DFT results

Calculations on the (010) facet of Sn2SrZn in P21/m (film thickness 4.5 Å) with BEEF-vdW (remark: doubtful) yield a near-Fermi-level density of states (DOS, window half-width ≈ 0.2 eV) of 0.638 states/eV per atom. With optB88-vdW, we obtain for Ca2MgS3 in Immm a direction-averaged hole mass mh (harmonic mean) of 0.520 m0 and a median optical transition energy E_med of 6.329 eV. Calculations on the (010) facet of ordered PbSe0.5Te0.5 in C2/m (film thickness 17.8 Å) with HISS (remark: doubtful: it includes the strain energy of another functional's geometry) yield an E_surf of 0.27 J m⁻². Calculations on CuInGaTe4 in P222 with r2SCAN meta-GGA yield a near-Fermi-level density of states (DOS, window half-width ≈ 0.4 eV) of 0.533 states/eV per atom and a formation energy referenced to the P-42m phases of CuGa2Te4 and CuIn2Te4 of 5.082 meV/atom. Calculations on Fe substituting for Al (Fe_Al) (site 2 of 2) in Al4CN3V8 in P-3m1 (25% Fe substitution) with DFT-LDA yield a near-Fermi-level density of states (DOS, window half-width ≈ 0.4 eV) of 0.717 states/eV per atom, an electron spin polarization in an energy window around EF of -1.51 %, a net spin magnetic moment per cell of 0.900 μB and a maximum atom-resolved spin moment of 1.325 μB. With HSE06 hybrid DFT, we obtain for a neutral Ba vacancy in BaAg2GaGe in P4/nmm (30-atom cell) a near-Fermi-level density of states (DOS, window half-width ≈ 0.4 eV) of 0.460 states/eV per atom. Calculations on the (11-20) surface of CuCrS2 in R3m (5.2 Å film) with SCAN yield a maximum atom-resolved spin moment of 3.224 μB. Calculations on a neutral Ga interstitial (Ga_i) in Ga2NiZr6 in P-62m (27-atom cell, chemical potentials of the pure elements) with r2SCAN+rVV10 (remark: doubtful) yield an energy of formation of 0.75 eV.